First-principles data

1. HfMoS4Se4W2 (Pm): PBE+D3(BJ) (remark: doubtful) mean density of states in a window of roughly ±0.4 eV centred on EF 0.327 states/eV per atom
2. O6Si2Ti (C222): DFT-PBEsol mean clamped-ion dielectric constant 2.766
3. Sc2SeTe2 (R-3m), two-dimensional structure, 2L: optB86b-vdW energy of cleavage 0.40 J/m2
4. ordered In0.5Al0.5N (P3m1), Mg_Al, 1/9 substitution: DFT-PBEsol calculated largest energy gap near the Fermi level 1.054 eV, calculated highest occupied to lowest unoccupied eigenvalue gap 0.000 eV; vs experimental value: In0.5Al0.5N (alloy, wurtzite, P63mc): optical gap 2.56 eV (film, sputtered on sapphire, degenerate n-type 10^20-10^21 cm-3, Burstein-Moss shifted)